formula	symmetry	method	computed band gap [eV]
Zn2As2O7	P-3	r2SCAN+rVV10	1.36